Y2LiRbGe2S6 [P2_1/m, No. 11] / r2SCAN+rVV10 / K_0 27 GPa